First-principles data

ordered Ga₀.₅Al₁.₅O₃ (#148) (+1% equibiaxial strain in (0001)) was studied in DFT (PBEsol), where its a-axis length equals 4.896 Å, its cell parameter along the c axis equals 13.84 Å, its crystallographic density Dx equals 4.278 g/cc, its mean nearest-neighbour (NN) spacing equals 1.876 Å, its shortest Al–neighbor distance in the first coordination shell equals 1.854 Å and its longest Al bond length in the first coordination shell equals 2.017 Å.
InAlS₃ (#8) was studied in r2SCAN+D4 (remark: doubtful: it includes the strain energy of another functional's geometry), where its E_form equals -1.0 eV/atom.